SrLa2Nb2WO12 in I41/a by r²SCAN -> mass per unit volume 5.98 g/cc, decomposition energy (negative if stable) 12 meV/atom, energy of cohesion 6.82 eV per atom